Calculated properties

A W atom (bonded to 6 F, and to O of the surface) of intact adsorbed WF6 on hydroxylated MgO(111), with 13.1 bridging OH per nm² (coverage 1.09 per nm²) was studied in r²SCAN+rVV10 (remark: at best metastable, as a reacted form is lower; a bond of the surface opens), where its smallest bond length d(W–F) equals 1.87 angstrom, its longest W–F bond equals 2.01 angstrom, its r(W_ads–O_surf) equals 1.84 angstrom and its height relative to the topmost heavy atom of the surface before adsorption equals 2.2 angstrom.